Compound & Case & Method & Remark & C 1s binding-energy shift from the defect-free crystal in the initial-state approximation (average of 2 atoms 2.3 Å from the defect center) [eV] & Defect-induced change in the 1s binding energy of one carbon atom 3.1 Å from the center of the defect (initial-state model, relative to the perfect crystal) [eV] & Defect-induced change in the 1s binding energy of one carbon atom 3.6 Å from the center of the defect (initial-state model, relative to the perfect crystal) [eV] & Initial-state C 1s ΔBE referenced to the defect-free host (1 atom, distance to defect center 3.9 Å, algebraic minimum over 2 nonequivalent sites at that distance) [eV] & C 1s BE shift vs. defect-free bulk in the initial-state approximation (single atom 3.9 Å from the defect centre, higher-valued of 2 environments at this distance) [eV] & Defect-induced change in the 1s binding energy of one carbon atom 4.3 Å from the center of the defect (initial-state model, relative to the perfect crystal) [eV] \\
\hline
4H-SiC & F_C–Va_C complex, 4H, q = -1, C site (4 × Si at 1.89 Å) & DFT (r2SCAN) & such values missed their lab check & -0.49 & -0.58 & -0.59 & -0.41 & -0.34 & -0.16 \\